[HSE06] O vacancy near the interface of orthorhombic HfO2(100) on amorphous SiO2, 5.7 Å from interface 1 in a-SiO2, coordinated by 2 Si (remark: one site in one model; shallow levels aren't counted; includes a wider rearrangement of the stack): stable charge with the Fermi level at the VBM of orthorhombic HfO2 = 2 e, stable charge with the Fermi level at the CBM of orthorhombic HfO2 = -2 e